Computed values

[r2SCAN+rVV10 with HSE06 band edges] CsErZnSe3 (Cmcm), Cs on Er's site (remark: further charges may be stable): luminescence band width at 300 K for capture of an electron by the defect with charge -1 = 0.43 eV